First-principles data

the surface step MoO2(CH3)Br* + H* → MoO2Br* + CH4* on the (110) face of molybdenum was studied in rev-vdW-DF2 (remark: this method missed its lab check; only an estimate, as no saddle converged), where its activation barrier from the separately adsorbed reactants equals 1.66 eV.

Within RPBE//rev-vdW-DF2, the reaction Ru(CH2CHCH2)* + O* → Ru(CH2CCH2)* + OH* on Ru(0001) is found to have an activation barrier from the separately adsorbed reactants of 2.21 eV.